Calculated properties

ordered Mg0.5Zn0.5O (P3m1, No. 156), biaxially strained by +3% in the (0001) plane, cell otherwise fixed
functional: LDA
CBM effective mass: 0.23 m₀

KBiO2 (R-3m, No. 166), pressure: 7.5 GPa
functional: PBE+D3
CBM effective mass: 0.33 m₀

Ca4NSbBr2 (I-4m2, No. 119), pressure: 1 GPa
functional: optB86b-vdW
CBM effective mass: 0.41 m₀

cubic SrSnO3 (Pm-3m)
functional: PBEsol
CBM effective mass: 0.20 m₀

Cu2GaAlO4 (C2/m, No. 12)
functional: PBE+U
CBM effective mass: 0.46 m₀

MgSeO4 (Cmcm)
functional: mBJ
CBM effective mass: 0.70 m₀

HfWO5 (I4mm, No. 107)
functional: PBEsol
CBM effective mass: 0.44 m₀

CaCdI4 (C2/m, No. 12)
functional: LDA
CBM effective mass: 0.57 m₀

Ge5Si7 (Cm)
functional: LDA
remark: doubtful
CBM effective mass: 0.28 m₀

ordered Ge0.3Si0.7 (Imm2, No. 44), biaxially strained by +3% in the (001) plane, cell otherwise fixed
functional: r2SCAN
CBM effective mass: 0.27 m₀

Pb2SSe (R3m)
functional: LDA
CBM effective mass: 0.49 m₀

6H-SiC (P63mc), +1% biaxial strain in the (10-10) plane
functional: PBE
CBM effective mass: 0.50 m₀
lab value: unstrained SiC (6H, P63mc): electron mass = 0.61 m_e

MnO2 (P4_2nm, No. 102), uniaxial strain ∥ [110]: +1%
functional: PBE
CBM effective mass: 1.37 m₀

Al2GeSiO7 (Cm, No. 8), under biaxial strain of +1% in the (001) plane
functional: rev-vdW-DF2
CBM effective mass: 0.43 m₀

WMoSe2Te2 (Imm2, No. 44), [001] axis strained by +3%, remaining dimensions unchanged
functional: PBE+D3(BJ)
CBM effective mass: 0.58 m₀

ZrO2 (P4_2/nmc, No. 137), [001], [100] shear strain component = +4.5%
functional: PBE
CBM effective mass: 0.83 m₀

BaSnS2 (P2_1/c, No. 14)
functional: rev-vdW-DF2
CBM effective mass: 0.73 m₀

Ga2AlSbAs2 (Cm, No. 8)
functional: r2SCAN
CBM effective mass: 0.07 m₀

CdZn5SeTe5 (P3m1, No. 156)
functional: PBE
CBM effective mass: 0.11 m₀

NaYC2O6 (C2, No. 5)
functional: PBE
remark: doubtful
CBM effective mass: 2.07 m₀

ZnTiCS (R3m, No. 160)
functional: PBE
remark: doubtful
CBM effective mass: 1.85 m₀

LiNiF4 (Cmmm, No. 65)
functional: r2SCAN
CBM effective mass: 1.64 m₀

ordered GaSe0.25S0.75 (Pm, No. 6)
functional: PBE
remark: doubtful: it relaxed to a cell whose proportions differ from the given one's by over 8%
CBM effective mass: 0.41 m₀

W3S4Se2, two-dimensional crystal
functional: LDA
remark: doubtful
CBM effective mass: 0.63 m₀

Sr2CaZr2O7 (I4mm, No. 107)
functional: PBE+U
CBM effective mass: 0.53 m₀

KMoS2 (P-1, No. 2)
functional: PBE
CBM effective mass: 0.57 m₀

NaLaTi2O6 (Fm-3m, No. 225)
functional: r2SCAN
CBM effective mass: 0.60 m₀

theta-Al2O3, under biaxial strain of +2% in the (001) plane
functional: revPBE+D3(BJ)
CBM effective mass: 0.37 m₀

RbLiTaNbO6 (R3m, No. 160)
functional: PBEsol
CBM effective mass: 0.72 m₀

InGa3Se3S (P3m1, No. 156)
functional: PBE+D3(BJ)
CBM effective mass: 0.12 m₀

Cu2GaAlS4 (I-4, No. 82), under biaxial strain of +2.25% in the (001) plane
functional: vdW-DF2
CBM effective mass: 0.16 m₀

CdI2-type HfS2, uniaxial strain ∥ [1-100]: +2%
functional: PBE+D3(BJ)
CBM effective mass: 0.55 m₀